Calculated properties

When MnPt8 in I4/mmm (+6.75% shear strain between [100] and [001]) is calculated with HSE, the density of electronic states g(E) within roughly 0.2 eV on either side of the Fermi level is 0.571 states/eV per atom, the spin polarization near the Fermi level is 2.49 % and the largest atomic spin magnetic moment is 4.315 Bohr magnetons.

We ran rVV10 on Si3H12GaN in R3m (remark: without LO-TO splitting) and found that its maximum zone-center phonon frequency (no LO-TO splitting) is 2220 1/cm.

We ran GGA-PBEsol on Y4CNS2 in P2/m and found that its volume is 17.7 Å3/atom.

We ran r²SCAN on Hf2NbTa3C6 in P3m1 and found that its mass density is 12.77 g/cm3, its average nearest-neighbor distance is 2.248 Å, its a is 3.192 Å, its unit cell dimension c is 15.69 Å and its average distance from the Hf site to its 6 nearest neighbors is 2.295 Å.

We ran GGA-PBEsol on PdCs2Te2 in Immm and found that its calculated lowest direct band-gap energy E_dir is 1.282 eV.

When MgCrTeO6 in P312 is calculated with HSEsol, the largest atomic spin magnetic moment is 1.766 Bohr magnetons.

When BaSrAuP in F-43m is calculated with MACE-MPA-0 (machine-learned potential), the Hill shear modulus is 17.60 GPa, the aggregate Young's modulus Y (VRH) is 45.07 GPa, the C11 is 70.50 GPa, the C12 is 16.15 GPa, the C44 is 13.06 GPa and the Poisson's ratio (Voigt–Reuss–Hill average) is 0.281.

We ran HSE on PdFe3B2 in Fmm2 and found that its volume is 10.2 Å3/atom.